Computed values

At the HSE06 level, layered perovskite calcium pyroniobate (space group P2$_{1}$, monoclinic) shows a theoretical E$_{g}$^dir of 4.60 eV.

According to r2SCAN, Mg$_{2}$PtCu$_{3}$ (01$\bar{1}$5) (space group R$\bar{3}$m, rhombohedral) has a specific surface energy of 1.54 J/m2.

At the HSE06 level, Ca$_{2}$AuAs (space group P2$_{1}$/m, monoclinic) shows a theoretical E$_{gap}$ of 0.85 eV.

According to r2SCAN, TbTaC$_{2}$ (space group R$\bar{3}$m, rhombohedral) has a theoretical density of 11.40 g/cm^3, a decomposition energy (negative if stable) of -35 meV/atom and a D(E$_{F}$) of 0.15 per eV per atom.

At the r²SCAN+rVV10 level, Ta$_{4}$Se$_{9}$ (space group Amm2, orthorhombic) shows a formation enthalpy of -0.77 eV atom⁻¹.

At the PBEsol level, Nb2VO3 (space group P4/mmm) shows a bulk modulus K of 260 GPa.

According to HSE06+D3, Cs$_{6}$Mg$_{5}$As$_{4}$S$_{2}$ (space group Ibam, orthorhombic) has a theoretical E$_{gap}$ of 2.37 eV.

According to r2SCAN, Sc$_{2}$Fe$_{3}$Si$_{5}$ (space group P4/mnc, tetragonal) has a G of 113 GPa and a Young's modulus of 275 GPa.

According to rev-vdW-DF2, As2Te2S (space group R-3m) has a theoretical density of 5.66 g/cm^3 and a decomposition energy (negative if stable) of -3 meV/atom.

At the r2SCAN level, the (110) surface of Ta2ReCo (space group Fm-3m) shows a workfunction of 4.66 eV.

According to r²SCAN+rVV10, TeS (space group P3$_{1}$21, trigonal) has an average volume per atom of 28.6 Å³/atom.

According to r²SCAN+U, dichromium pentoxide (Cr$_{2}$O$_{5}$) (space group Pnma, orthorhombic) has an average volume per atom of 12.6 Å³/atom.

According to r²SCAN+U, Li$_{2}$Mg$_{9}$HfW$_{4}$O$_{24}$ (space group R3, rhombohedral) has a theoretical density of 6.02 g/cm^3 and a decomposition energy (negative if stable) of 28 meV/atom.

At the HSE06 level, Cs$_{2}$LiPO$_{4}$ (space group Pnma, orthorhombic) shows a theoretical E$_{g}$^dir of 6.04 eV.

According to HSE06+D3, RbSnBr3 (space group Pnma) has a theoretical E$_{g}$^dir of 1.56 eV, a theoretical band gap including spin-orbit coupling of 1.34 eV, a theoretical density of 4.18 g/cm^3 and a decomposition energy (negative if stable) of 20 meV/atom.

According to r2SCAN, BaY$_{4}$AcO$_{8}$ (space group Pmn2$_{1}$, orthorhombic) has a G of 66 GPa and a Young's modulus of 169 GPa.

According to r2SCAN, V$_{11}$S$_{20}$ (space group C2/m, monoclinic) has a formation enthalpy of -1.07 eV atom⁻¹.

At the r2SCAN level, CaAs2O6 (space group P-31m) shows a bulk modulus K of 133 GPa.

At the r²SCAN+U+rVV10 level, gallium ferrite (FeGaO$_{3}$) (space group R$\bar{3}$, rhombohedral) shows a formation enthalpy of -1.92 eV atom⁻¹.

At the r2SCAN level, Ti$_{2}$CuAg (space group P4/nmm, tetragonal) shows a G of 52 GPa and a Young's modulus of 137 GPa.

According to r2SCAN, the (10-17) surface of ScCuSb (space group R3m) has a specific surface energy of 1.20 J/m2.

At the HSE06 level, Ga$_{2}$VO$_{4}$(AsO$_{4}$) (space group P3$_{2}$21, trigonal) shows a theoretical E$_{g}$^dir of 5.30 eV.

At the r2SCAN level, ScCo$_{2}$Sb (space group Fm$\bar{3}$m, cubic) shows a formation enthalpy of -0.42 eV atom⁻¹.

According to r²SCAN+rVV10, the (0001) surface plane of GST124 (GeSb$_{2}$Te$_{4}$) (space group R3m, rhombohedral) has a specific surface energy of 0.17 J/m2.